Calculated properties

## short-circuited HfN(111)/ZrO₂(001)/HfN(111) capacitor with a polar Pca2_1 film and Hf-terminated electrodes, 8 cation planes thick, rock-salt HfN strained to fit the film, abrupt single-domain model, polarization counted from cubic fluorite, at the interface that the polarization points toward
r2SCAN+rVV10 results
remark: not checked against measurements; the film reconstructed here
number of contacts from film O to electrode Hf, normalized by interface area: 22.5 per nm²
shortest distance from a film oxygen atom to an electrode hafnium atom: 2.17 Å
mean contact distance between the film's oxygen and the electrode's hafnium atoms: 2.26 Å
number of contacts from film Zr to electrode Hf, normalized by interface area: 27.5 per nm²
shortest distance from a film zirconium atom to an electrode hafnium atom: 3.00 Å
mean contact distance between the film's zirconium and the electrode's hafnium atoms: 3.44 Å